Computed values

According to the study of adsorption in BEEF-vdW (on RPBE's structures), the (001) surface of Ti4WC5 in I4/m (slab: large) has a spread of the adsorption energy of H over BEEF-vdW's ensemble of 0.10 eV. According to the study of adsorption in BEEF-vdW (on RPBE's structures), the (001) surface of Ti3NbB4 in Amm2 has a spread of the adsorption energy of H over BEEF-vdW's ensemble of 0.08 eV. According to the study of adsorption in BEEF-vdW (on RPBE's structures), the (0001) surface plane of CaZr₈Mo₄Sn₃B₂₀ in #164 has a spread of the adsorption energy of H over BEEF-vdW's ensemble of 0.07 eV, a spread of the adsorption energy of CO over BEEF-vdW's ensemble of 0.16 eV and a spread of the adsorption energy of H less that of CO over BEEF-vdW's ensemble of 0.14 eV. At the the study of adsorption in BEEF-vdW (on RPBE's structures) level, the (100) surface plane of Ni₇RhAs₇Se₈S in #1 shows a spread of the adsorption energy of H over BEEF-vdW's ensemble of 0.10 eV, a spread of the adsorption energy of S over BEEF-vdW's ensemble of 0.23 eV and a spread of the adsorption energy of H less that of S over BEEF-vdW's ensemble of 0.21 eV. According to the study of adsorption in BEEF-vdW (on RPBE's structures), the (001) surface of Y3InAs3 in P4/nmm (slab: large) has a spread of the adsorption energy of H over BEEF-vdW's ensemble of 0.08 eV, a spread of the adsorption energy of CO over BEEF-vdW's ensemble of 0.13 eV and a spread of the adsorption energy of H less that of CO over BEEF-vdW's ensemble of 0.09 eV. At the the study of adsorption in BEEF-vdW (on RPBE's structures) level, the (113) surface plane of Ti₃GeSi₂ in #63 (slab: large) shows a spread of the adsorption energy of H over BEEF-vdW's ensemble of 0.07 eV, a spread of the adsorption energy of N over BEEF-vdW's ensemble of 0.28 eV and a spread of the adsorption energy of H less that of N over BEEF-vdW's ensemble of 0.25 eV. According to the study of adsorption in BEEF-vdW (on RPBE's structures), the (001) surface plane of Hf₄Al₃Ge₅ in #25 (slab: large) has a spread of the adsorption energy of H over BEEF-vdW's ensemble of 0.07 eV, a spread of the adsorption energy of S over BEEF-vdW's ensemble of 0.15 eV and a spread of the adsorption energy of H less that of S over BEEF-vdW's ensemble of 0.18 eV. At the the study of adsorption in BEEF-vdW (on RPBE's structures) level, the (311) surface plane of TiNbGe₄ in #22 (slab: large) shows a spread of the adsorption energy of H over BEEF-vdW's ensemble of 0.06 eV. According to the study of adsorption in BEEF-vdW (on RPBE's structures), the (011̄8) surface plane of YAg₂SnTe₄ in #166 (slab: large) has a spread of the adsorption energy of H over BEEF-vdW's ensemble of 0.11 eV, a spread of the adsorption energy of CO over BEEF-vdW's ensemble of 0.15 eV and a spread of the adsorption energy of H less that of CO over BEEF-vdW's ensemble of 0.16 eV. At the the study of adsorption in BEEF-vdW (on RPBE's structures) level, the (112) surface of Rh15IrAs8 in P-42m (slab: large) shows a spread of the adsorption energy of H over BEEF-vdW's ensemble of 0.12 eV, a spread of the adsorption energy of S over BEEF-vdW's ensemble of 0.16 eV and a spread of the adsorption energy of H less that of S over BEEF-vdW's ensemble of 0.11 eV. According to the study of adsorption in BEEF-vdW (on RPBE's structures), the (101̄10) surface plane of Zr₅C₃N₂ in #166 has a spread of the adsorption energy of H over BEEF-vdW's ensemble of 0.09 eV, a spread of the adsorption energy of N over BEEF-vdW's ensemble of 0.14 eV and a spread of the adsorption energy of H less that of N over BEEF-vdW's ensemble of 0.11 eV. At the the study of adsorption in BEEF-vdW (on RPBE's structures) level, the (112̄1) surface plane of C40 niobium disilicide (slab: large) shows a spread of the adsorption energy of H over BEEF-vdW's ensemble of 0.09 eV. At the the study of adsorption in BEEF-vdW (on RPBE's structures) level, the (031) surface plane of Rh₅IrAs₃ in #44 shows a spread of the adsorption energy of H over BEEF-vdW's ensemble of 0.12 eV, a spread of the adsorption energy of S over BEEF-vdW's ensemble of 0.17 eV and a spread of the adsorption energy of H less that of S over BEEF-vdW's ensemble of 0.10 eV. At the the study of adsorption in BEEF-vdW (on RPBE's structures) level, the (001) surface of TiNbIr3 in I4mm (slab: large) shows a spread of the adsorption energy of H over BEEF-vdW's ensemble of 0.09 eV. At the the study of adsorption in BEEF-vdW (on RPBE's structures) level, the (011̄2) surface plane of UN (uranium(III) nitride) in #166 (slab: large) shows a spread of the adsorption energy of H over BEEF-vdW's ensemble of 0.16 eV, a spread of the adsorption energy of N over BEEF-vdW's ensemble of 0.16 eV and a spread of the adsorption energy of H less that of N over BEEF-vdW's ensemble of 0.21 eV. At the the study of adsorption in BEEF-vdW (on RPBE's structures) level, the (101̄1) surface plane of NiCo₃Ge₆Te₆ in #148 (slab: large) shows a spread of the adsorption energy of H over BEEF-vdW's ensemble of 0.08 eV, a spread of the adsorption energy of O over BEEF-vdW's ensemble of 0.31 eV and a spread of the adsorption energy of H less that of O over BEEF-vdW's ensemble of 0.29 eV. At the the study of adsorption in BEEF-vdW (on RPBE's structures) level, the (110) surface of Pd2B in Pnnm shows a spread of the adsorption energy of H over BEEF-vdW's ensemble of 0.10 eV, a spread of the adsorption energy of S over BEEF-vdW's ensemble of 0.11 eV and a spread of the adsorption energy of H less that of S over BEEF-vdW's ensemble of 0.15 eV. At the the study of adsorption in BEEF-vdW (on RPBE's structures) level, the (0001) surface plane of YAu₃Zn₂ in #164 shows a spread of the adsorption energy of H over BEEF-vdW's ensemble of 0.11 eV, a spread of the adsorption energy of CO over BEEF-vdW's ensemble of 0.10 eV and a spread of the adsorption energy of H less that of CO over BEEF-vdW's ensemble of 0.10 eV. At the the study of adsorption in BEEF-vdW (on RPBE's structures) level, the (130) surface plane of Hf₃GeN in #63 shows a spread of the adsorption energy of H over BEEF-vdW's ensemble of 0.08 eV. At the the study of adsorption in BEEF-vdW (on RPBE's structures) level, the (011̄1) surface plane of ZrCu₂As₂ in #164 (slab: large) shows a spread of the adsorption energy of H over BEEF-vdW's ensemble of 0.14 eV, a spread of the adsorption energy of CO over BEEF-vdW's ensemble of 0.14 eV and a spread of the adsorption energy of H less that of CO over BEEF-vdW's ensemble of 0.08 eV. At the the study of adsorption in BEEF-vdW (on RPBE's structures) level, the (10-1) surface of ZrNbS3 in P21/m (slab: large) shows a spread of the adsorption energy of H over BEEF-vdW's ensemble of 0.08 eV, a spread of the adsorption energy of N over BEEF-vdW's ensemble of 0.17 eV and a spread of the adsorption energy of H less that of N over BEEF-vdW's ensemble of 0.11 eV. At the the study of adsorption in BEEF-vdW (on RPBE's structures) level, the (110) surface plane of δ-hafnium(III) nitride (slab: large) shows a spread of the adsorption energy of H over BEEF-vdW's ensemble of 0.11 eV, a spread of the adsorption energy of N over BEEF-vdW's ensemble of 0.40 eV and a spread of the adsorption energy of H less that of N over BEEF-vdW's ensemble of 0.32 eV. At the the study of adsorption in BEEF-vdW (on RPBE's structures) level, the (101̄2) surface plane of TiCuSn in #186 (slab: large) shows a spread of the adsorption energy of H over BEEF-vdW's ensemble of 0.10 eV. At the the study of adsorption in BEEF-vdW (on RPBE's structures) level, the (001) surface of Sr3Ir8Ge7Si in Amm2 shows a spread of the adsorption energy of H over BEEF-vdW's ensemble of 0.14 eV, a spread of the adsorption energy of CO over BEEF-vdW's ensemble of 0.18 eV and a spread of the adsorption energy of H less that of CO over BEEF-vdW's ensemble of 0.15 eV. At the the study of adsorption in BEEF-vdW (on RPBE's structures) level, the (011̄) surface plane of Ag₄Co₃ReTe₁₆ in #2 (slab: large) shows a spread of the adsorption energy of H over BEEF-vdW's ensemble of 0.10 eV, a spread of the adsorption energy of Cl over BEEF-vdW's ensemble of 0.15 eV and a spread of the adsorption energy of H less that of Cl over BEEF-vdW's ensemble of 0.12 eV. At the the study of adsorption in BEEF-vdW (on RPBE's structures) level, the (0001) surface plane of ordered Ta₀.₅Nb₀.₅S₂ in #187 (slab: large) shows a spread of the adsorption energy of H over BEEF-vdW's ensemble of 0.13 eV. According to the study of adsorption in BEEF-vdW (on RPBE's structures), the (001) surface plane of BiNb₁₁Te₁₆ in #6 (slab: large) has a spread of the adsorption energy of H over BEEF-vdW's ensemble of 0.08 eV, a spread of the adsorption energy of N over BEEF-vdW's ensemble of 0.19 eV and a spread of the adsorption energy of H less that of N over BEEF-vdW's ensemble of 0.15 eV. According to the study of adsorption in BEEF-vdW (on RPBE's structures), the (001) surface plane of Nb₁₀O₂₃ in #12 (slab: large) has a spread of the adsorption energy of H over BEEF-vdW's ensemble of 0.13 eV. According to the study of adsorption in BEEF-vdW (on RPBE's structures), the (001) surface of ZrZnSb2 in Pmmn (slab: large) has a spread of the adsorption energy of H over BEEF-vdW's ensemble of 0.13 eV, a spread of the adsorption energy of OH over BEEF-vdW's ensemble of 0.13 eV and a spread of the adsorption energy of H less that of OH over BEEF-vdW's ensemble of 0.08 eV. According to the study of adsorption in BEEF-vdW (on RPBE's structures), the (110) surface plane of XA-type Fe₂CoSi (slab: large) has a spread of the adsorption energy of H over BEEF-vdW's ensemble of 0.07 eV, a spread of the adsorption energy of N over BEEF-vdW's ensemble of 0.31 eV and a spread of the adsorption energy of H less that of N over BEEF-vdW's ensemble of 0.26 eV. According to the study of adsorption in BEEF-vdW (on RPBE's structures), the (001) surface plane of Co₃IrGe₆Te₂ in #1 (slab: large) has a spread of the adsorption energy of H over BEEF-vdW's ensemble of 0.17 eV, a spread of the adsorption energy of S over BEEF-vdW's ensemble of 0.19 eV and a spread of the adsorption energy of H less that of S over BEEF-vdW's ensemble of 0.30 eV. According to the study of adsorption in BEEF-vdW (on RPBE's structures), the (101̄4) surface plane of Ti₂CN in #166 (slab: large) has a spread of the adsorption energy of H over BEEF-vdW's ensemble of 0.11 eV.